Simulation summary

Crystal	Space group	System	Theory	Remark	Result
amorphous InGaZnO4 of low density (5.53 g/cm³)	-	O vacancy (charge +1; the missing O was bonded to 3 In; nearest metals In at 2.1 Å, In at 2.3 Å, In at 2.4 Å, Ga at 3.6 Å and Zn at 3.7 Å)	HSE06	not checked against measurements; a learned potential made the glass	relative energy referenced to the average of the two adjacent charge states (if positive, not stable at any Fermi level) 0.32 eV
α-quartz SiO2	P3221	Zn on Si's site	DD-RSH-CAM	this charge state isn't settled	nearest-neighbour Zn–O distance, charge state +3 1.92 Å; magnitude of the Zn displacement from its lattice site for defect charge +3 2.22 Å; nearest-neighbour Zn–O distance, charge state +2 1.82 Å; magnitude of the Zn displacement from its lattice site for defect charge +2 2.02 Å; nearest-neighbour Zn–O distance, charge state 0 1.79 Å; magnitude of the Zn displacement from its lattice site for defect charge 0 0.46 Å